According to rev-vdW-DF2, VCrB$_2$ in Amm2 ((001) biaxial strain, ε = +2.25%) has a density of states within about 0.2 eV of the Fermi level of 0.595 states/eV per atom and a mean Fermi velocity of 3.341 10⁵ m/s.
At the PBEsol level, Al$_4$Te$_3$S$_3$ in Cm shows a formation energy of -0.73 eV per atom.